First-principles data

Ga2Al2AsBi3 (space group P3m1) (on the lattice of Ga2Al2AsSb3) was studied in SCAN+rVV10, where its electronic density of states near the Fermi level (within about 0.2 eV) equals 0.064 states/eV per atom.
Within DFT (LDA), Ba$_2$InO$_4$ (barium indium oxide) (space group I4/mmm, no. 139) is found to have an average volume per atom of 16.1 Å³ per atom.
Zr$_2$TaN$_3$ (zirconium tantalum nitride) (space group Immm, no. 71) was studied in MACE-MPA-0 (machine-learned potential) (remark: without LO-TO splitting), where its highest phonon wavenumber at q = 0 (without LO–TO splitting) equals 460 cm^-1.
Within DFT (r2SCAN), Sr$_3$Ga$_2$SnGe (strontium gallium tin germanide) (space group Imm2, no. 44) is found to have a ρ of 4.819 g/cm^3, an average distance from each atom to its closest neighbor of 2.892 Å, an a of 4.342 Å, a b-axis lattice constant of 4.867 Å, a unit cell dimension c of 19.36 Å and an average distance from the Ga site to its 3 nearest neighbors of 2.564 Å.